{"formula": "one helium atom introduced into the amorphous TiN structure", "case": "mean over cells, without zero-point energy", "xc": "PBEsol on rescaled r2SCAN geometries", "remark": "not checked against measurements; a learned potential made the glass", "solution energy at the most stable site per atom, from He gas [eV]": 0.85}
{"formula": "gallium mononitride", "case": "(Sc_Ga + F_N) complex, net spin 0 μB at charge +2 and 1 μB at charge +1", "xc": "DD-r2SCAN", "remark": "one charge is never the lowest (negative U); such values missed their lab check", "vertical optical ionization energy, electron to the conduction band, initial charge state +1 [eV]": 2.33, "vertical optical emission energy, defect to valence band, charge +1 before capture [eV]": 1.36}
{"formula": "amorphous In-Ga-Zn oxide (In:Ga:Zn = 10:1:1)", "case": "O atom (bonded to 2 In and 1 Ga; 3.17 Å from the defect) at interstitial H (charge -1; as a hydroxyl; nearest metals In at 2.5 Å, In at 2.7 Å, In at 2.8 Å, Ga at 2.8 Å and Ga at 2.9 Å)", "xc": "DFT (r2SCAN)", "remark": "not checked against measurements; a learned potential made the glass; it may ionize in a larger cell; metals trap two of the electrons, and in HSE06 such forms are almost never as stable as charge +1; without the cell's charged background, about 0.2 eV higher per unit of positive charge; with the core hole its sign may differ", "initial-state O 1s core-level shift (CLS) from the mean O binding energy in the defect-free film [eV]": -0.26, "initial-state chemical shift of the O 1s XPS binding energy from the same atom's defect-free value [eV]": -0.18}
{"formula": "α-cristobalite SiO2(101) with 4.9 single silanols per nm²", "case": "band of the torsion of OH bonded to Si (one mode per cell) at the reacting site before the step Zn-O-H* + HfCl4 → Zn-O-HfCl3* + HCl (earlier: ZnMe2 binds at O-H and loses Me as CH4, then H2O replaces the grafted group's Me with OH, releasing CH4), 1.6 nm² cell", "xc": "DFT (PBEsol)", "remark": "not checked against measurements; rough, from few k-points", "IR band intensity per simulation cell (sum over both field directions parallel to the surface) [km/mol]": 190}
{"formula": "monoclinic HfO2", "sg": "P21/c", "case": "Ca on Hf's site next to W on Hf's site, charge -1, spin 1/2, about C1 symmetry, nucleus: W with 7 O at 1.90 to 2.22 Å, part of the defect and with the most spin", "xc": "PBEsol on HSE06 geometries", "site spin magnetisation (Voronoi-cell integration) [electrons]": 0.670}
{"formula": "hydroxylated wurtzite ZnO(0001) (5.6 bridging OH/nm²)", "case": "C atom (bonded to O and Mo, and to O of the surface) of intact adsorbed Mo(CO)6, coverage 0.92 per nm²", "xc": "r2SCAN ΔSCF on r2SCAN+rVV10 geometries", "remark": "its lab check passed, but had no case like this; the slab has an unscreened polarization field; the slab's own field lowers the top's lines by roughly 0.2 eV against the substrate's; a bond of the surface opens; less sure, as electrons probably drifted into a level that the hole pulls down", "C 1s BE (vs. E_vac of the adsorbate-free surface, one-point calibration to experiment) [eV]": 289.71}
{"formula": "zinc blende ZnO doped with 41.7% Ca on the cation sites", "case": "stress-free, one quasi-random Zn28Ca20O48 cell", "xc": "r2SCAN+rVV10", "remark": "not checked against measurements", "a-axis lattice constant [Å]": 4.785}
{"formula": "α-aluminum(III) oxide", "sg": "R-3c", "case": "(H_i + Zn_Al) complex, charge +1, spin 1/2, about C1 symmetry, nucleus: Zn with 4 O at 1.83 to 2.23 Å and 1 H at 2.03 Å, part of the defect, 2.59 Å from the atom with the most spin", "xc": "r2SCAN on HSE06 geometries", "remark": "the isotropic part lacks core polarization", "isotropic part of the zinc-67 hyperfine coupling [MHz]": -9.85, "axial component (A∥ − A_iso)/2 of the ⁶⁷Zn hyperfine tensor [MHz]": 2.14}
{"formula": "c-boron nitride", "case": "Zn–vacancy pair moving on the B sublattice, path: the lowest for long-range travel, charge -4", "xc": "DFT (r2SCAN)", "remark": "the pair may not be bound; not checked against measurements", "diffusion barrier at -1.5% volume change under isotropic (hydrostatic) strain [eV]": 3.277, "diffusion barrier at +1.5% volume change under isotropic (hydrostatic) strain [eV]": 3.227, "Em at -2% biaxial (001) in-plane strain, most favourable orientation [eV]": 2.948, "Em at +2% biaxial (001) in-plane strain, most favourable orientation [eV]": 2.952, "lowest migration barrier over all orientations with uniaxial stress along [110] giving -1% strain [eV]": 3.175, "lowest migration barrier over all orientations with uniaxial stress along [110] giving +1% strain [eV]": 3.160}
{"formula": "vanadium trialuminide", "sg": "I4/mmm", "case": "D022 structure, in tension along [110], other stresses relaxed", "xc": "DFT (r2SCAN)", "lateral strain ε_lat normal to the plane containing the load axis and [001] at 15% longitudinal tensile strain [%]": -0.6, "lateral strain ε_lat normal to the plane containing the load axis and [001] at 17.5% longitudinal tensile strain [%]": -0.7, "lateral strain ε_lat normal to the plane containing the load axis and [001] at 20% longitudinal tensile strain [%]": -0.7, "lateral strain ε_lat normal to the plane containing the load axis and [001] at 22.5% longitudinal tensile strain [%]": -0.8}
{"formula": "zero-bias junction of w-Al0.67Sc0.33N(0001) with Ti-terminated TiN(111) on both sides", "case": "8 cation planes thick, ordered alloy with zigzag chains of the rarer cation, rock-salt TiN strained to fit the film, abrupt single-domain model, with 1/3 H added for each outermost cation at its top interface, polarized toward the top interface", "xc": "PBEsol on r2SCAN+rVV10 geometries", "remark": "not checked against measurements; the electrode is strained by up to 5.6%", "out-of-plane internal field E_int in the film (positive if parallel to the polarization) [MV/cm]": 4.0}
{"formula": "Nb diffusion along the Σ17 (530)[001] symmetric tilt grain boundary in bcc Mo", "xc": "RPBE", "remark": "the same calculation in r2SCAN missed its lab check", "substitutional Nb energy relative to the most stable Nb site there [eV]": 0.00, "energy of the Nb–vacancy pair on the Mo lattice sites above the Nb ground-state configuration there [eV]": 1.17, "Nb interstitial(cy) energy relative to the Nb ground-state configuration there [eV]": 1.50}
{"formula": "polar orthorhombic (Pca21) HfO2 with Y on 3.12% of the cation sites and H on 1.56% of the anion sites", "case": "stress-free, one quasi-random Hf31YO63H cell", "xc": "hybrid DFT (HSE06)", "remark": "not checked against measurements", "average ion-clamped dielectric constant ε∞": 4.41}
{"formula": "ordered Hf0.5Zr0.5O2", "sg": "Pc", "case": "(O_i + Si_Hf) complex, polar orthorhombic phase, Hf and Zr in alternate (001) planes, charge +1, spin 1/2, about C1 symmetry, nucleus: Si with 6 O at 1.73 to 1.88 Å, part of the defect, 1.83 Å from the atom with the most spin", "xc": "hybrid DFT (HSE06)", "remark": "this charge is never the stable one", "site spin magnetisation (Voronoi-cell integration) [electrons]": -0.006, "l = 0 projected spin population in the atom's PAW sphere [electrons]": -0.002, "atomic p spin population ρp (PAW sphere) [electrons]": -0.004, "atomic d spin population ρd (PAW sphere) [electrons]": -0.001}
{"formula": "TiTaN2", "sg": "I41/amd", "case": "Mn–vacancy pair moving on the N sublattice, an ordered alloy", "xc": "PBEsol on r2SCAN geometries", "remark": "the same calculation in r2SCAN missed its lab check; a lower path may be missing; diffusion in real samples may be far faster", "diffusion activation energy at the equilibrium vacancy concentration, N2 reference [eV]": 4.19}
{"formula": "Rh(111) with no preadsorbed species", "case": "band of the symmetric Rh-Si stretch of SiH bonded to three Rh (one mode per cell) at the reacting site after the step SiH2Cl* → SiH2* + Cl* (earlier: SiH2Cl2 dissociates at its bond to Cl), 1.0 nm² cell", "xc": "r2SCAN+rVV10", "remark": "not checked against measurements; the product may have lower forms", "per-cell infrared absorption intensity for light polarized normal to the surface [km/mol]": 2.4}